Computed values

NaH3Co2Mo2O10 [C2/m], Ga substituting for Co, 1 in 4 / r²SCAN / lattice constant a: 9.424 Å / lattice constant b: 6.225 Å / lattice constant c: 7.611 Å / mean distance from the doped site to its 6 nearest neighbours: 1.984 Å / change in volume per atom: -0.027 %
RaMnSbF [P4/nmm], (100) surface, 9.0 Å film / HSE06 (remark: not the ground state) / magnetic moment: 1.00 μB/atom
IrIn2O6 [Pnnm], (001) surface, 13.1 Å film / HISS+SOC / density of states within about 0.2 eV of the Fermi level: 0.194 states/eV per atom
Ga3AlP2As2 [Amm2], Si substituting for As, 1 in 8 / PBEsol / substitution energy: 1.59 eV
In4GaAs3N2 [C2/m] / PET-MAD-S 1.6 (machine-learned potential) / highest zone-centre vibration of the computed cell: 538.0 cm⁻¹
Sc4HfAl2 [R-3m] / PBEsol / lowest optical phonon at the zone centre (negative if imaginary): 114.3 cm⁻¹
(101)-oriented In2AlTe4 surface [I-42m], 11.3 Å thick film / PBEsol / density of states within about 0.2 eV of the Fermi level: 0.344 states/eV per atom
(100)-oriented Rb2CdF2Cl2 surface [I4/mmm], 11.4 Å thick film / PET-MAD-S 1.6 (machine-learned potential) / surface energy: 0.34 J/m2
BaMgS2O8 [R-3], Nb substituting for S, 1 in 8 / LDA (remark: doubtful: it includes the strain energy of another functional's geometry) / substitution energy: 0.33 eV
(001)-oriented PbAl2TiO6 surface [C2/c], 11.1 Å thick film / HSEsol+SOC / ionization potential: 7.03 eV
(11-20)-oriented CsInVCl6 surface [P312], 6.5 Å thick film / r²SCAN (remark: not the ground state) / largest spin moment on one atom: 2.489 μB
(11-20)-oriented In3Al2N4As surface [R3m], 5.3 Å thick film / HSE06 / electron affinity: 4.32 eV